## interstitial oxygen in low-density amorphous InGaZnO4 (5.53 g/cm³), charge 0, as a peroxide ion, with O bonded to Ga at 1.87 Å, Zn at 1.95 Å, and O bonded to Zn at 1.96 Å, Zn at 2.19 Å
r2SCAN results
remark: a learned potential made the glass
d(O–O): 1.481 Å
highest defect-mode frequency in the harmonic, fixed-host approximation: 874 1/cm
mean QTAIM charge of those O atoms: -0.71 e

## peroxide O-O bond arising from self-trapping of holes (net charge +2) in amorphous In-Ga-Zn-O with [In]:[Ga]:[Zn] = 2:3:1, charge +2, as a peroxide ion, with O bonded to Ga at 1.92 Å, Ga at 2.01 Å, and O bonded to Ga at 1.92 Å, Zn at 2.15 Å
r2SCAN results
remark: a learned potential made the glass; the holes would rather be in the valence band
d(O–O): 1.489 Å
highest defect-mode frequency in the harmonic, fixed-host approximation: 848 1/cm
mean QTAIM charge of those O atoms: -0.71 e